r²SCAN run on Cu at the Σ11 (113)[1-10] symmetric tilt grain boundary in fcc Al, substituted for Al, areal solute concentration 2.52 atoms/nm² finished: d_min(Cu-Al) = 2.62 Å, solute-induced expansion normal to the boundary (relative to the clean boundary) = -0.04 Å